r²SCAN gives TiRhPt3 [C2/m] a formation energy of -0.67 eV atom⁻¹.
r²SCAN predicts that cubic Ni3FeTe4 [P-43m] has a formation energy of -0.13 eV atom⁻¹.